| crystal | case | theory | remark | surface stress f along the 5.04 Å cell axis (f > 0 for tension) [N/m] | surface stress perpendicular to the 5.04 Å cell edge (tensile positive) [N/m] | unsigned shear surface stress along the cell's 5.04 Å side [N/m] |
|---|---|---|---|---|---|---|
| freestanding HfO₂ membrane with (010) faces and 6 cation layers, derived from the polar oIII polymorph (Pca2_1) | polar axis c, with 1 × (O replaced by 2 F) on each face per 26 Å² cell | r²SCAN+rVV10 | not checked against measurements | -1.49 | 0.98 | 0.55 |